Compound; Symmetry; System; Functional; Remark; Formation energy [eV]
SiGe; Cm; neutral Ge-on-Si antisite (next to 3 Ge and 1 Si), under -2% of biaxial strain in the (11-20) plane ({110} on the underlying cubic axes), 32-atom cell, Ge-rich; SevenNet-0+D3(BJ) (machine-learned potential); -; 0.0
MoTe2; -; neutral Mo-on-Te antisite in a sheet, 36-atom cell, Mo-rich; PET-OMat-S (machine-learned potential); -; 3.7
orthorhombic ordered W0.75Mo0.25S2; Pmm2, orthorhombic; neutral W vacancy (site 2 of 3), 24-atom cell, μi = μi(pure element); PBE+D3(BJ); -; 6.4
tetragonal YSc2InN4; P4mm, tetragonal; neutral In vacancy, 32-atom cell, μi = μi(pure element); PBEsol; doubtful: it includes the strain energy of another functional's geometry; 4.3
monoclinic Mg2CdZn2O5; Cm, monoclinic; neutral Cd antisite on the Zn site (site 1 of 2), 30-atom cell, μi = μi(pure element); LDA; doubtful: it includes the strain energy of another functional's geometry; 1.0
rhombohedral ZnCdC2O6; R-3, rhombohedral; neutral O vacancy, 40-atom cell, μi = μi(pure element); PBEsol+D3(BJ); doubtful: it includes the strain energy of another functional's geometry; 4.5
orthorhombic TiWTaC3; Imm2, orthorhombic; neutral W vacancy, 30-atom cell, μi = μi(pure element); MACE-MPA-0 (machine-learned potential); -; 3.3
triclinic Al3InP2Sb2; P1, triclinic; neutral In antisite on the Al site (site 1 of 3), 32-atom cell, μi = μi(pure element); r2SCAN+D3(BJ); doubtful: it includes the strain energy of another functional's geometry; 0.3
SnC; P63mc; neutral Sn vacancy (site 1 of 2), 32-atom cell, C-rich; LDA; doubtful: it includes the strain energy of another functional's geometry; 8.1
trigonal MoSi4C5; P3m1, trigonal; neutral Mo vacancy, 40-atom cell, μi = μi(pure element); MACE-MPA-0 (machine-learned potential); -; 3.2
rhombohedral Mg2AsI; R3m, rhombohedral; neutral As vacancy, 28-atom cell, μi = μi(pure element); LDA; doubtful; 2.6
orthorhombic BiSeI (bismuth selenoiodide); Pnma, orthorhombic; neutral I antisite on the Se site, 24-atom cell, μi = μi(pure element); r2SCAN+D4; doubtful: it includes the strain energy of another functional's geometry; 1.1
LaAsTe; Pnma; neutral As vacancy, 24-atom cell, from the pure elements; PBEsol; -; 1.7
tetragonal WSi2; I4/mmm; neutral Si vacancy, 27-atom cell, W-rich; PBEsol; -; 2.2
monoclinic ordered Ge0.3125Si0.6875; Pm, monoclinic; neutral Ge interstitial, 32-atom supercell, Si-rich conditions; LDA; doubtful: it includes the strain energy of another functional's geometry; 3.1
2H-molybdenum disulfide; P6_3/mmc, hexagonal; neutral S antisite on the Mo site, 24-atom supercell, S-rich conditions; PET-OMat-S (machine-learned potential); doubtful: it includes the strain energy of another functional's geometry; 3.5
triclinic BiSbSeTe2; P-1, triclinic; neutral Sb interstitial, 30-atom cell, μi = μi(pure element); r2SCAN+D3(BJ); -; 2.2
trigonal GeSi4C; P3m1, trigonal; neutral Si vacancy (site 4 of 4), 24-atom cell, μi = μi(pure element); PBEsol; -; 1.0
graphite (carbon); P6_3/mmc, hexagonal; neutral C vacancy (site 2 of 2), (0001) biaxial strain ε = +3%, 48-atom cell, relative to the pure elements; LCBOP (force field); doubtful: it includes the strain energy of another functional's geometry; 7.1
full-Heusler Co2MnGa; -; neutral Mn antisite on the Co site, 32-atom cell, μi = μi(pure element); PET-OMat-S (machine-learned potential); -; 0.5
B1 yttrium antimonide; -; neutral Y vacancy, 32-atom supercell, Y-rich conditions; PBEsol; -; 4.8
rhombohedral ordered Sn0.375Si0.625; R3m, rhombohedral; neutral Si vacancy (site 3 of 5), 32-atom supercell, Si-rich conditions; PET-OMat-S (machine-learned potential); -; 1.8
orthorhombic IrCoCu2Al4; Cmm2, orthorhombic; neutral Al antisite on the Co site, 32-atom cell, μi = μi(pure element); r2SCAN; -; 3.0
trigonal Ga4TeSe2S; P3m1, trigonal; neutral Ga antisite on the Se site (site 1 of 2), 32-atom cell, μi = μi(pure element); PBE+D3(BJ); -; 2.8
MgCu2SnTe4; I-4; neutral Cu vacancy (site 1 of 2), 32-atom cell, from the pure elements; PBE; -; 0.5
cubic Mg3NF3; Pm-3m, cubic; neutral N interstitial, 28-atom cell, μi = μi(pure element); PBEsol; -; 4.4
Ge3Si2C; Cm; neutral C vacancy (next to 1 Ge and 3 Si), 36-atom cell, from the pure elements; PET-OMat-S (machine-learned potential); -; -0.4
LaBi2FeO6; R3; neutral Fe-on-Bi antisite (site 1 of 2), 30-atom cell, from the pure elements; PBE; doubtful: it includes the strain energy of another functional's geometry; 0.0
trigonal B2NP; P3m1, trigonal; neutral P antisite on the N site, 36-atom cell, μi = μi(pure element); MACE-MPA-0 (machine-learned potential); -; 1.1
cubic Zr4Ru2N; Fd-3m, cubic; neutral Ru interstitial, 28-atom cell, μi = μi(pure element); MACE-MPA-0 (machine-learned potential); -; 4.0
monoclinic HfTaSe3Te; Pm, monoclinic; neutral Hf vacancy (next to 3 Se and 3 Te), 24-atom cell, μi = μi(pure element); r2SCAN+D3(BJ)-ATM; doubtful: it includes the strain energy of another functional's geometry; 3.9
tetragonal Ca4In2N; I4_1/amd, tetragonal; neutral N vacancy, 28-atom cell, μi = μi(pure element); r2SCAN; doubtful: it includes the strain energy of another functional's geometry; 3.3